First-principles data

PBEsol on HSE06 geometries gives Ca on Al's site next to Y on Al's site in wurtzite AlN [P63mc] (charge +1, spin 1, about Cs symmetry, nucleus: N with 4 Al at 1.86 to 1.90 Å, 2.79 Å from the atom with the most spin, mean of 2 alike) a ¹⁴N isotropic hyperfine coupling constant of 1.02 MHz, a dipolar hyperfine coupling T of ¹⁴N (A∥ = A_iso + 2T) of 1.71 MHz and a spin density integrated over the atom's Voronoi cell of 0.065 electrons.